Calculated properties

When BaCo2(AsO4)2 in P-1, No. 2 is calculated with r²SCAN+U, the net magnetic moment μ is 0.00 μB per atom.